Computed values

| formula | system | method | remark | result |
|---|---|---|---|---|
| interface between Au3Cu and c-BN (001) | - | r²SCAN with HSE06 band edges | this method failed its lab check | electron Schottky barrier 3.63 eV; hole Schottky barrier 2.15 eV |
| crystalline Al3Tc on amorphous Al2O3 | - | r²SCAN | a learned potential made the glass; this method failed its lab check | effective workfunction Φ_eff 4.086 eV |
| trigonal BaZnO2 (01-12)/cubic CuI (110) heterojunction | - | r²SCAN+rVV10 with HSE06 band edges | - | valence band discontinuity ΔE_v (positive if higher in BaZnO2) -1.13 eV; conduction band discontinuity ΔE_c (positive if higher in BaZnO2) 0.30 eV |
| interface of GaAs with Hg0.25Zn0.0625Mg0.6875S, pseudomorphic on GaAs(110) | - | HSE06 + SOC | - | valence band discontinuity ΔE_v (positive if higher in GaAs) 1.753 eV; calculated band gap E_g of GaAs 1.304 eV; calculated band gap E_g of Hg0.25Zn0.0625Mg0.6875S 2.878 eV |
| hexagonal NbSi2 (0001)/cubic LaPd3 (110) stack | - | r²SCAN+rVV10 | - | ideal work of separation 3.59 J/m2; shortest film–substrate distance 2.29 angstrom; interfacial contact potential -0.09 eV |
| Pnma YCuS2(001) on P-3m1 BaMg2As2(0001) | - | r²SCAN+rVV10 with HSE06 band edges | - | valence band discontinuity ΔE_v (positive if higher in YCuS2) -1.67 eV; conduction band discontinuity ΔE_c (positive if higher in YCuS2) -0.59 eV |
| Ru (0001)–sinoite-structured Si2N2O (110) interface | - | r²SCAN+rVV10 | this method failed its lab check | ideal work of separation 2.19 J/m2; work of adhesion (lesser of the work of separation and twice the metal surface energy) 2.19 J/m2; angle of contact 109 degrees |
| Ga substituting for Si at the Si(001)/SiO2 interface (dimer-containing model) | 1.69×10¹⁴ cm⁻² | HSE | a nearly equal site gives another shift; includes band bending; an idealized interface; this method failed its lab check | ΔV_dopant (electron energy, SiO2 − Si) 0.40 eV |
| orthorhombic ZrSi (010)/orthorhombic BaTiO3 (100) stack | - | r²SCAN+rVV10 | this method failed a lab check: work of separation | ideal work of separation 1.29 J/m2 |
| tetragonal Ir3Si (001)/orthorhombic Sr3SiO (010) stack | - | r²SCAN+rVV10 | - | shortest film–substrate distance 1.96 angstrom; interfacial dipole 2.94 eV |
| orthorhombic Ta3S2 (010)/orthorhombic BaH2 (100) | - | r²SCAN+rVV10 with HSE06 band edges | this method failed a lab check: a barrier's change between two metals on one substrate | electron Schottky barrier 2.67 eV; hole Schottky barrier 1.22 eV |
| Tl(0001) on ZrO2(210) (polar orthorhombic hafnia structure) | - | r²SCAN+rVV10 | this method failed a lab check: a work of adhesion's change between two substrates | ideal work of separation 0.63 J/m2; work of adhesion (lesser of the work of separation and twice the metal surface energy) 0.63 J/m2; angle of contact 70 degrees |
| W (110) [Im-3m]/tetragonal Pb2ZrTiO6 (110) [perovskite (100)] stack | - | r²SCAN+rVV10 | this method failed a lab check: work of separation | ideal work of separation 2.19 J/m2 |
| AgMg(110) on In2O3(110) (bixbyite structure) | - | r²SCAN+rVV10 with HSE06 band edges | - | electron Schottky barrier -0.18 eV |
| interface between PtSi and Si (111), with segregated Mo | - | r²SCAN | - | interfacial energy per unit area (γ_int) 0.73 J/m2 |
| Pd (111)–TiO2-ended cubic perovskite-structured BaTiO3 (001) interface | - | r²SCAN+rVV10 | this method failed a lab check: a work of adhesion's change between two substrates | ideal work of separation 1.49 J/m2; work of adhesion (lesser of the work of separation and twice the metal surface energy) 1.49 J/m2; angle of contact 102 degrees |